Simulation summary

RPBE on r²SCAN geometries run on α-cristobalite SiO₂(101) bearing 4.9 single silanols per nm² plus 2.5 added HCl per nm², one impact of a neutral 50 eV Ar atom, incident along the normal, aimed at a point 0.1 Å from the highest Si atom, on a line that passes 1.16 Å from H 0.5 Å above the top and 0.81 Å from O 0.1 Å below the top, slab at 0 K, at the moment of the greatest force on the projectile (remark: not checked against measurements; one trajectory, not a mean) finished: potential energy change ΔE_pot from the resting slab and far-off projectile = 12.47 eV
PBEsol on r²SCAN geometries run on fluorinated monoclinic HfO2(-111), with 18.3 F per nm², one impact of a neutral 25 eV Kr atom, incident along the normal, on a line that passes 1.14 Å from F 1.0 Å above the top and 1.30 Å from Hf 0.5 Å below the top, slab at 0 K, at the moment of the greatest force on the projectile (remark: not checked against measurements; one trajectory, not a mean) finished: potential energy change ΔE_pot from the resting slab and far-off projectile = 11.00 eV
r2SCAN run on W(110) loaded with 14.2 F per nm², starting from the bare surface, one impact of a neutral 25 eV Ar atom, incident along the normal, aimed at a point 0.1 Å from the highest atom, which is F, on a line that passes 0.08 Å from F 1.6 Å above the top and 1.37 Å from W at the top, slab at 0 K, at the moment of the greatest force on the projectile (remark: not checked against measurements; one trajectory, not a mean) finished: potential energy change ΔE_pot from the resting slab and far-off projectile = 10.82 eV
RPBE on r²SCAN geometries run on structurally rearranged model of a-Si₃N₄ with F and NH species, one impact of a neutral 50 eV Ar atom, incident at 75° from the normal, on a line that passes 1.95 Å from F 0.4 Å below the top and 1.99 Å from H 0.7 Å above the top, slab at 0 K, at the moment of the greatest force on the projectile (remark: not checked against measurements; one trajectory, not a mean; a learned potential made the glass) finished: potential energy change ΔE_pot from the resting slab and far-off projectile = 7.74 eV